DFT results

a perovskite cell of 8 CaTiO3 units with co-substitution of 1 Ca by Y and 1 Ti by Al (one SQS supercell relaxed to zero stress, P1 symmetry, pseudocubic a ≤ b ≤ c) was studied in LDA (remark: not checked against measurements; the perovskite cell's tilts and polarity may come from its cation order), where its mean octahedron–anion–octahedron bond angle equals 152.7 ° and its largest deviation of α, β or γ from 90° equals 1.3 °.
Within GGA-PBEsol, perovskite CaTiO3 with 1 La for Ca and 1 Ga for Ti in 8 formula units (one quasi-random cell, stress-free, space group P1, pseudocubic axes a ≤ b ≤ c) (remark: not checked against measurements; the perovskite cell's tilts and polarity may come from its cation order) is found to have a mean octahedron–anion–octahedron bond angle of 154.4 ° and a largest deviation of α, β or γ from 90° of 1.0 °.